According to HSE06 ΔSCF on r2SCAN+rVV10 geometries, an S atom (bonded to 2 H, and to Hf of the surface; donating an H bond to O) of intact adsorbed H2S on pristine (001) facet of m-HfO2 (θ = 0.95 nm⁻²) (remark: not checked against measurements; the surface is metastable, as it has a lower form; at best metastable, as a reacted form is lower) has a S 2p3/2 XPS peak shift in binding energy, referenced to S with 2 bonded H neighbours in H2S vapour of -0.62 eV.

According to DFT (r2SCAN), the (Te_Si + C_Si) complex in diamond cubic silicon (μ_tot(q = +1) = 1 μB, μ_tot(q = 0) = 0 μB) (remark: such values missed their lab check) has a relaxation energy in charge state +1, from the equilibrium geometry of charge state 0 of 0.09 eV, a Huang–Rhys factor S for relaxation in charge state +1 from the geometry of charge state 0 of 2.7, an effective vibrational energy ħΩ of the charge +1 state along the +1/0 configuration coordinate of 34 meV, a relaxation energy in charge state 0, from the equilibrium geometry of charge state +1 of 0.09 eV, a Huang–Rhys factor S for relaxation in charge state 0 from the geometry of charge state +1 of 2.6 and an effective vibrational energy ħΩ of the charge 0 state along the +1/0 configuration coordinate of 36 meV.